| Crystal | Symmetry | System | Method | Remark | Result | experiment |
|---|---|---|---|---|---|---|
| NbSTe | - | two-dimensional crystal | RPBE | - | theoretical band gap 0.0 eV | - |
| NdNi2P4 | Fddd | - | DFT-PBE | - | volume 16 Å³ per atom | - |
| 1T'-tantalum(IV) telluride | C2/m, monoclinic | - | DFT (LDA) | - | density of states within about 0.4 eV of the Fermi level 0.378 states/eV per atom | - |
| ZrPtS$_4$ | - | two-dimensional crystal, uniaxial strain of -0.8% parallel to the shortest primitive vector | DFT-PBE | - | lattice constant a 3.603 Å; lattice constant b 5.964 Å; mean distance to the nearest neighbour 2.456 Å; height between the outermost atoms 2.990 Å; shortest distance from Zr to its first shell of neighbours 2.564 Å; longest distance from Zr to its first shell of neighbours 2.580 Å | - |
| MnTiO2Br2 | Pmm2 | - | rev-vdW-DF2 | - | largest spin moment on one atom 4.304 μB | - |
| TaV$_6$N$_7$ | R$\bar{3}$, rhombohedral | - | rev-vdW-DF2 | doubtful: it includes the strain energy of another functional's geometry | energy of formation -1.2 eV per atom | - |
| LiYTe$_2$ | R$\bar{3}$m, rhombohedral | - | DFT (LDA) | - | bulk modulus 40 GPa | - |
| GaAlAsP | Pmm2, orthorhombic | at p = 3 GPa | DFT-PBEsol | - | static permittivity 12 | - |
| PbZnSSe | P3m1, trigonal | - | PBE+D3(BJ) | - | lattice constant a 3.918 Å; lattice constant c 15.19 Å; density 6.311 g/cm³; mean distance to the nearest neighbour 2.553 Å | - |
| PtNiCu | P3m1, trigonal | - | MACE-MPA-0 (machine-learned potential) | without LO-TO splitting | top optical phonon 241 cm⁻¹ | - |
| FeCr2S2Se2 | C2/m | +1.6% biaxial strain in the (001) plane | MACE-MPA-0 (machine-learned potential) | - | volume 18 Å³ per atom | - |
| β-tridymite silicon(IV) oxide | - | uniaxial [11$\bar{2}$0] strain of -1.2% | LAK | - | mean electron mass 0.61 electron masses | SiO2 (amorphous): electron mass 0.5 m_e (film, tunnelling effective mass, thermally grown thin oxide, Fowler-Nordheim tunnelling) |
| GaAlP$_2$ | Cm, monoclinic | +0.8% (001) biaxial strain | GFN1-xTB (tight binding) | - | volume 22 Å³ per atom | - |
| moly disulfide | - | two-dimensional crystal, in-plane uniaxial ε = +0.8%, ⊥ shortest lattice translation | SevenNet-l3i5 (machine-learned potential) | - | lowest optical phonon at the zone centre (negative if imaginary) 244.7 cm⁻¹ | - |
| wurtzite aluminium antimonide | P6$_3$mc, hexagonal | -1.5% (0001) biaxial strain | DFT-PBEsol | doubtful | static permittivity 13 | unstrained AlSb (F-43m): static permittivity 11.5 |
| In$_3$AlGaN$_2$P$_3$ | Cm, monoclinic | keeping the In$_3$AlGaN$_2$As$_3$ lattice | DFT-PBE | - | theoretical band gap 0.0 eV | - |